First-principles data

Calculations on Hf8FeZn2 (space group No. 12) with r²SCAN yield a minimum Hf–Fe interatomic distance of 2.69 Å and a minimum Hf–Zn interatomic distance of 2.73 Å.

With r²SCAN, we obtain for Cu2NiO2 (space group No. 15) a m_h* (12° from c) of 0.80 m₀, a hole effective mass m_h* at 12° from the (100) normal of 2.6 m₀ and a m_h* (∥ b) of 3.0 m₀.